First-principles data

[DFT-r2SCAN] RhSi (Pnma, orthorhombic), Ni diffusing interstitially, lattice parameters b < a < c: Bader charge on Ni in the most stable configuration = -0.96 e, local magnetic moment on Ni in the most stable configuration = 0 μB, defect-induced volume change upon relaxation, lowest-energy state = 11.9 Å^3, d_min(Ni-Si) in the lowest-energy configuration = 2.10 angstrom, d_min(Ni-Rh) in the lowest-energy configuration = 2.49 angstrom
[DFT-r2SCAN] extra Ni atom in densified amorphous SiO2, charge 0 e, most stable site in each amorphous cell, cell-averaged (remark: the glass is a bond-switching model): Bader charge of Ni = 0.45 e, total spin moment of the cell = 1 μB
[DFT-r2SCAN] interstitial Ni in amorphous Ta2O5, charge +2 e, most stable site in each amorphous cell, cell-averaged (remark: a learned potential made the glass): Bader charge of Ni = 1.35 e, total spin moment of the cell = 2 μB
[DFT-r2SCAN] interstitial Ni in amorphous InGaZnO4, charge: +2, configurational average over supercells (remark: a learned potential made the glass): Bader charge of Ni in the initial-state minimum before the hop = 1.27 e, net spin moment at the start of migration = 2 μB, Ni nearest-neighbor distance before migration = 1.99 angstrom, E_strain(IS) of the amorphous host, migration = 2.72 eV